First-principles data

We ran PBE0-D3(BJ)//ωB97X-D3(BJ) on the gas-phase ion-pair process e⁻ + SiF$_{2}$(NCO) → SiF$_{2}$⁺ + NCO⁻ + e⁻ (remark: not checked against measurements) and found that its thermochemical threshold E$_{th}$(0 K) is 10.33 eV.

When the gas-phase dissociative ionization e⁻ + TiMeCl3 → TiCl3 + CH3⁺ + 2 e⁻ is calculated with ωB97M-V//ωB97X-D3(BJ) (remark: not checked against measurements), the thermochemical threshold E$_{th}$(0 K) is 11.84 eV.

We ran ωB97M-V//ωB97X-D3(BJ) on the gas-phase dissociative ionization e⁻ + YH(OMe)2 → Y(OMe)2 + H⁺ + 2 e⁻ (remark: not checked against measurements) and found that its thermochemical threshold E$_{th}$(0 K) is 16.49 eV.

We ran CCSD(T)//ωB97X-D3(BJ) on dissociative electron attachment to gas-phase OsF$_{4}$ yielding OsF$_{3}$⁻ + F (remark: not checked against measurements; a ground state's spin is unsure) and found that its thermochemical threshold E$_{th}$(0 K) is 1.56 eV.

We ran B2GP-PLYP-D3(BJ)//ωB97X-D3(BJ) on the gas-phase dissociative electron attachment e⁻ + SiH3F → SiH3⁻ + F (remark: not checked against measurements) and found that its thermochemical threshold E$_{th}$(0 K) is 5.15 eV.

We ran B2GP-PLYP-D3(BJ)//ωB97X-D3(BJ) on the gas-phase dissociative ionization e⁻ + GeH3(NMe2) → GeH3 + NMe2⁺ + 2 e⁻ (remark: not checked against measurements; a ground state's spin is unsure; the ion is taken intact, though it has a lower isomer) and found that its thermochemical threshold E$_{th}$(0 K) is 11.87 eV.

When the gas-phase dissociative ionization e⁻ + TeCl(OiPr) → Te(OiPr) + Cl⁺ + 2 e⁻ is calculated with ωB97M-V//ωB97X-D3(BJ) (remark: not checked against measurements), the thermochemical threshold E$_{th}$(0 K) is 15.70 eV.

We ran r²SCAN-D4//ωB97X-D3(BJ) on the gas-phase dissociative electron attachment e⁻ + Ru(allyl)Cl(CO)3 → Ru(allyl)(CO)3 + Cl⁻ (remark: not checked against measurements) and found that its thermochemical threshold E$_{th}$(0 K) is -0.15 eV.